First-principles data

compound; space group; system; functional; remark; result
α-quartz SiO2; P3221; Os on Si's site, net spin 2 μB at charge -2 and 3 μB at charge -3; HISS; "a lower electronic state was found; an unsure charge correction; such values missed their lab check"; emission bandwidth at 0 K for hole capture by a center of charge -3 0.61 eV
H-doped InGaZnO4 (R3m, 6.25% of O sites substituted, 3.1×10²¹ cm⁻³); -; crystal with Ga and Zn in separate layers, periodic array of neutral dopants, site beside 1 Ga and 3 Zn, at the undoped r2SCAN lattice, no spin-orbit coupling; TASK on r2SCAN geometries; not checked against measurements; E_F − E_C (undoped host with the same number of electrons in jellium) 1.933 eV
transition state for the gas-phase addition reaction MoO2Cl2 + NH3 → Mo(NH2O)(OH)Cl2; -; 2-step reaction in the singlet state, step 1; ωB97X-D3(BJ); spin-contaminated; "magnitude of ν_imag 707 1/cm; Mo–N bond length (additional bond between the reactants) 3.04 Å; Mayer bond order (MBO) of the additional Mo–N bond linking the reactants 0.15; Cl–H bond length (additional bond between the reactants) 2.13 Å; Mayer bond order (MBO) of the additional Cl–H bond linking the reactants 0.14; O–N bond length (additional bond between the reactants) 1.60 Å"
the reaction Mo(PhEt)* → Mo* + PhEt* on Mo(110) precovered with 8.0 O per nm²; -; 1.12 nm² cell, PhEt: ethylbenzene; RPBE//rev-vdW-DF2; "the layer rearranges into a higher form than its reference, and a lower one may exist; only an estimate, as no saddle converged"; reverse E_a relative to isolated adsorbed products 0.36 eV
1T-hafnium disulfide; P-3m1; point defect O_S; DD-RSH-CAM; -; only stable charge state q 0.00 e
clean GaN(0001)-2×2 with Ga adatoms; -; neutral Zn atom on Ga's site, 1.05 nm² cell; r2SCAN+rVV10; "this method missed its lab check; the polar slab has an unscreened field"; "segregation energy from the fifth atomic layer to an adatom's place (negative if favourable) -0.43 eV; segregation energy from the fifth atomic layer to the top atomic layer (a site that bears an adatom) (negative if favourable) -0.53 eV; segregation energy from the fifth atomic layer to the top atomic layer (a threefold site) (negative if favourable) -0.67 eV; total-energy difference E_3 − E_5 for segregation from the fifth to the third atomic layer -0.21 eV"
clean (110) facet of W; -; "reaction MoCl5 → MoCl4* + Cl* at a full inhibitor layer of benzaldehyde (bound by benzaldehyde → C7H5O* + ½ H2; 2.0 per nm²), surface cell area 1.48 nm²"; r2SCAN+rVV10; "an unconfirmed saddle; other bonds change too; the inhibitors move aside, over an unknown barrier"; "Bader partial charge on the reacting Mo atom in the transition-state structure 1.28 e; Bader partial charge on the reacting Cl atom in the transition-state structure -0.61 e"
amorphous ternary oxide containing indium and gallium in a mole ratio of 1 to 1; -; Ga atom (bonded to 5 O at 1.86 to 2.04 Å), pristine structure from quench run 4; r2SCAN; "such values missed their lab check; a learned potential made the glass"; "⁷¹Ga quadrupolar coupling constant C_Q 6.6 MHz; η_Q 0.84"
bare Ru(0001); -; butanethiol adsorbed, 1.01 nm² cell, gas at 10 Pa; transition-state theory on rev-vdW-DF2//r2SCAN+rVV10; this method missed its lab check on desorption; log10 of the fractional coverage of physisorbed or chemisorbed intact molecules in equilibrium with the gas at 250 °C, not counting reactions 0.0
the fcc Cu(111) / Zr-terminated CrB-type ZrSi(010) junction; -; listed from the bottom up, matched at 15:6 surface cells, strained by up to 1.5%, close-packed rows parallel; PBEsol; "the same calculation in r2SCAN missed its lab check; an idealized interface"; work of adhesion between lower copper and upper ZrSi 2.73 J m⁻²
clean (0001) facet of Co; -; "reaction C6H6N* + H2 → aniline + H* at a full inhibitor layer of aniline (bound by aniline → C6H6N* + ½ H2; 2.0 per nm²), A = 1.47 nm², P = 10 Pa"; transition-state theory on rev-vdW-DF2//r2SCAN+rVV10; "r2SCAN+rVV10 missed its lab check on layers' densities and losses; the loss may only thin the layer"; "log₁₀ of the net reaction rate per surface site (s⁻¹) at 150 °C, side reactions ignored -1.8; log₁₀ of the net reaction rate per surface site (s⁻¹) at 250 °C, side reactions ignored -1.0; log₁₀ of the net reaction rate per surface site (s⁻¹) at 350 °C, side reactions ignored -0.4; log₁₀ of the net reaction rate per surface site (s⁻¹) at 450 °C, side reactions ignored 0.0"
BN; F-43m; interstitial Ti, with the pure elements as reservoirs; HSE06; "a lower state may be missing; not converged with the cell's size; a hybrid suits this metal reservoir poorly; not checked against measurements"; "energy of formation for net charge 0 with the electron chemical potential at the VBM 15.51 eV; energy of formation for net charge -1 with the electron chemical potential at the VBM 20.77 eV"
ZrO2, tetragonal, S.G. P42/nmc, cation sites 3.12% Ge and 3.12% Ti; -; cell and ions relaxed to zero stress, single Zr30GeTiO64 SQS cell; r2SCAN+rVV10; "this method missed its lab check; the cell is held, and may deform if free"; "tr(ε^S)/3 (static, relative) 45.5; lowest principal static dielectric constant at constant strain 19.1; intermediate principal clamped static permittivity ε^S 57.1; maximum principal static dielectric constant, strain-clamped 60.4"
ZnEt2 adsorbed on 4H-SiC(0001), with one H on each top Si atom; -; adsorbed without dissociation, 0.64/nm²; r2SCAN+rVV10; -; "substrate deformation energy E_def,sub 0.00 eV; deformation energy of the adsorbate 0.00 eV; E_int between the deformed adsorbate and surface -0.38 eV; non-local dispersion part of the adsorption energy -0.30 eV"
wurtzite Ga0.75Sc0.25N with Gd on 4.17% of the cation sites; -; stress-free, one quasi-random Ga34Sc12Gd2N48 cell, single domain; PBEsol; not checked against measurements; "C11 271 GPa; C12 135 GPa; C13 116 GPa; C33 234 GPa; C44 71 GPa"
vapor-phase conversion of NbI5 and BH3 into NbHI4 and BH2I by exchange of ligands; -; -; r2SCAN-D4//ωB97X-D3(BJ); not checked against measurements; heat of reaction ΔH at 298 K 6.3 kJ/mol
atomic H coadsorbed with 7.5 preadsorbed O atoms per nm² on Rh(211); -; supercell area of 1.07 nm²; rev-vdW-DF2; this method missed its lab check on clean surfaces; "formation energy relative to H2(g) -0.33 eV; weakening of adsorption relative to the clean surface (positive if weaker) 0.23 eV"
Al2O3 in the amorphous state; -; reaction Al-O + H2 → Al-H + H-O of one molecule with one Al-O bond, scission of a representative 1.83 Å bond, with 5 O around the attacked aluminum and 3 Al around the leaving oxygen, whose other bonds lie 98° and 107° from it; r2SCAN+rVV10; "not checked against measurements; a learned potential made the glass; the search is unsure in glasses with a metal"; reactant complex energy with respect to the isolated molecule and the empty glass 1.14 eV
gaseous HfS2; -; name: hafnium disulfide; B2GP-PLYP-D3(BJ)//ωB97X-D3(BJ); not checked against measurements; "vertical ionisation energy (VIE) 8.54 eV; IE_ad 8.16 eV; EA_vert 2.34 eV; adiabatic electron affinity (EA_a) 2.43 eV; vertical detachment energy (VDE) of the anion 2.59 eV"
Cu(hfac)(cod) adsorbed on Cu(111); -; cod: 1,5-cyclooctadiene, hfac: hexafluoroacetylacetonate; r2SCAN+rVV10//rev-vdW-DF2; "the same calculation in rev-vdW-DF2 missed its lab check on binding energies; some starts fell apart, so it may be short-lived"; "harmonic free energy of adsorption at 10 Pa and 200 °C -0.04 eV; harmonic free energy of adsorption at 10 Pa and 300 °C 0.24 eV; harmonic free energy of adsorption at 10 Pa and 400 °C 0.52 eV"
GaAs(100)-(2×2), ending in As dimers with one H each; -; etch step *AsH + HCl(g) → Cl (on 2 Ga) + *AsH-H (HCl splitting its H-Cl bond), 1.28 nm² supercell; RPBE//r2SCAN+rVV10; not checked against measurements; "intrinsic activation energy (relative to the adsorbed reactant) 0.90 eV; transition-state energy relative to the separated reactants 0.97 eV; E_a,rev 1.34 eV; E_a,overall (largest rise from any state to a later one) 0.97 eV"
gas-phase dissociation MoCl2(OEt) → MoCl(OEt) + Cl; -; -; PBE0-D3(BJ)//ωB97X-D3(BJ); not checked against measurements; 0 K bond dissociation energy 4.22 eV
single Al adatom on Si(100)-(2×1):H (1 H per Si dimer atom); -; -; HSE06//r2SCAN+rVV10; the same calculation in r2SCAN+rVV10 missed its lab check on barriers; activation energy for surface diffusion by hopping, second-lowest-barrier direction 0.238 eV
fluorite calcium fluoride; -; point defect As_Ca, each chemical potential set to the energy per atom of the pure element; HSE06; not checked against measurements; "defect formation energy E^f for a mid-gap Fermi level 8.09 eV; stable charge state q at midgap E_F 1 e; energy of formation for net charge +3 with the electron chemical potential at the VBM -1.61 eV; energy of formation for net charge +1 with the electron chemical potential at the VBM 3.36 eV; energy of formation for net charge 0 with the electron chemical potential at the VBM 9.29 eV; energy of formation for net charge -1 with the electron chemical potential at the VBM 15.60 eV"
process SeF2(g) + e⁻ → SeF(g) + F⁺(g) + 2e⁻; -; -; PBE0-D3(BJ)//ωB97X-D3(BJ); not checked against measurements; minimum energy thermochemically required for the reaction at 0 K 20.90 eV
(100) germanium with a 2×1 dimer reconstruction and every dimer atom singly H-terminated; -; etch step (*Ge)2(*GeH)GeH + H2O(g) → (*Ge)2(*GeH)Ge(OH) + H2(g) (H2O replacing H), cell area 1.28 nm²; HSE06-D3(BJ)//r2SCAN+rVV10; not checked against measurements; "reactant adsorption energy (negative if bound) -0.24 eV; ΣE(isolated products) − ΣE(isolated reactants) 0.12 eV; energy change on forming the adsorbed products from the separated reactants 0.04 eV; desorption energy E_des of the volatile product 0.08 eV"
interstitial hydrogen in amorphous indium gallium zinc oxide (In:Ga:Zn = 5:1:3); -; sample #3, 168 atoms; HSE06 (relaxed in HSE06); "a learned potential made the glass; the activation energy is too high, to judge by measurements"; activation energy for long-range migration out of the deepest trap site, charge +1 1.40 eV
Al8Mo3; C2/m; V_Al-V_Mo divacancy, unit cell angle β = 101°; RPBE; "the same calculation in r2SCAN missed its lab check on diffusion in compounds; a lower path may exist; uses lower magnetic states in which it wasn't relaxed; the path runs obliquely to this direction"; "activation energy for migration along [100] 3.46 eV; diffusion activation energy Q along the a axis, defect formation plus migration, stoichiometric composition at 300 °C 6.26 eV; a-direction migration barrier E_m (reference: lowest metastable intermediate on the path) 3.09 eV"
gamma-indium monoselenide; -; point defect H_i; DD-RSH-CAM; "a lower state may be missing; this method missed its lab check"; "(+1/-1) charge transition level above the VBM 0.93 eV; (+1/-1) charge transition level below the CBM 0.52 eV"
reduced-density amorphous InGaZnO4 (ρ = 5.24 g cm⁻³); -; "In atom (with a share of the trapped electrons; neighbours O at 2.16, 2.19, 2.35 and 2.44 Å; nearest metal In at 2.97 Å; 4.5 Å from the defect) at interstitial H (charge -1; as a hydroxyl; nearest metals Zn at 2.5 Å, In at 2.7 Å, Zn at 2.7 Å, Ga at 3.0 Å and Zn at 3.2 Å)"; r2SCAN ΔSCF; "not checked against measurements; a learned potential made the glass; metals trap two of the electrons, and in HSE06 such forms are almost never as stable as charge +1; includes a lasting rearrangement of the glass; without the cell's charged background, about 0.2 eV higher per unit of positive charge"; In 3d XPS binding energy shift vs. the mean over In atoms in the defect-free film -0.60 eV
OH-terminated amorphous Ta2O5 (4.7 OH nm⁻²); -; reaction O-H* + Ru(acac)3 → O-Ru(acac)2* + Hacac (Ru(acac)3 = tris(acetylacetonato)ruthenium), A = 1.27 nm², P = 10 Pa; transition-state theory on optB88-vdW//r2SCAN+rVV10; "not checked against measurements; one patch of a glass that a learned potential made; the slab has a lower form"; "Arrhenius desorption energy E_des of the gaseous product, T = 250 °C 1.70 eV; lg(k_des/s⁻¹) for gaseous product desorption, T = 250 °C 1.9"
ligand-exchange reaction CpNi(allyl) + AlH(CH3)2 → CpNiH + Al(CH2CHCH2)(CH3)2 in the gas phase; -; -; collision-limit rate theory on r2SCAN-D4//ωB97X-D3(BJ); "not checked against measurements; no saddle was found, and the real rate may be far lower; needs a change of spin, so may be far slower"; "upper limit on log10 of the high-pressure limiting rate coefficient in cm³ molecule⁻¹ s⁻¹ for the triplet channel at 100 °C -23.7; upper limit on log10 of the high-pressure limiting rate coefficient in cm³ molecule⁻¹ s⁻¹ for the triplet channel at 200 °C -20.2; upper limit on log10 of the high-pressure limiting rate coefficient in cm³ molecule⁻¹ s⁻¹ for the triplet channel at 300 °C -17.9; upper limit on log10 of the high-pressure limiting rate coefficient in cm³ molecule⁻¹ s⁻¹ for the triplet channel at 400 °C -16.3"